At the r2SCAN meta-GGA level, Fe7Ni [Im-3m] shows an average interband ε_2 from 800 to 2500 nm of 31.2, an average C_abs/V of a small sphere in water (λ = 700–1350 nm) of 5.3 μm² per μm³ and an average C_abs/V of a small sphere in water (λ = 400–700 nm) of 15.4 μm² per μm³.
At the r2SCAN meta-GGA level, CaPtGe [Pnma, orthorhombic] shows an average interband ε_2 from 800 to 2500 nm of 32.1, an average C_abs/V of a small sphere in water (λ = 700–1350 nm) of 6.8 μm² per μm³ and an average C_abs/V of a small sphere in water (λ = 400–700 nm) of 23.4 μm² per μm³.